DFT results

According to r²SCAN on HSE06 geometries, Be at the C position (Be_C) in 4H-silicon carbide in P63mc (4H, charge +1, spin 3/2, on the quasi-cubic C site, C3v symmetry) (remark: such values missed their lab check; this charge is never the stable one; not corrected for spin contamination; values under 150 MHz may be the supercell's) has a DSS of -101 MHz and an absolute value of the rhombic ZFS parameter E (spin-spin part) of 0.00 MHz. According to PBEsol on HSE06 geometries, the Mg–Be complex (Mg_C–Be_C) in diamond (carbon) (0 charge state, spin-1, near-C_3v symmetry) (remark: such values missed their lab check; not corrected for spin contamination) has a DSS of 2075 MHz and an absolute value of the rhombic ZFS parameter E (spin-spin part) of 0.00 MHz.